{"compound": "hydroxylated m-ZrO2(-111) slab with 4.5 bridge-bonded OH per nm² of surface", "system": "Zr atom (in Br3Zr; bonded to 3 Br, and to 3 O of the surface) of the adsorbed product of the step O-H* + ZrBr4 → O-ZrBr3* + HBr, adsorbate coverage of 0.75 per nm²", "method": "r2SCAN+rVV10", "remark": "the product may have lower forms", "min. Zr-Br bond distance [Å]": 2.57, "largest bond length d(Zr–Br) [Å]": 2.86, "minimum adsorbate–substrate bond length d(Zr–O) [Å]": 2.00, "length of the longest bond from zirconium to surface oxygen [Å]": 2.12, "height above the topmost non-hydrogen atom of the adsorbate-free surface [Å]": 0.8}